Simulation summary

According to PBEsol+D3(BJ), In substituting for Au in SrAuSi3 [I4mm] (1 in 5) has a density of states within about 0.4 eV of the Fermi level of 0.258 states/eV per atom.
According to r²SCAN, NbMoSe4 [Pmma] (remark: doubtful) has a density of states within about 0.4 eV of the Fermi level of 0.489 states/eV per atom.
According to LDA, the neutral point defect Zr(Ta) in TaZrC2 [R-3m] (28-atom cell) has a density of states within about 0.4 eV of the Fermi level of 0.273 states/eV per atom.
At the LDA (VWN) level, the neutral point defect Al(Cu) in CuAl [R-3m] (32-atom cell) shows a density of states within about 0.4 eV of the Fermi level of 0.314 states/eV per atom.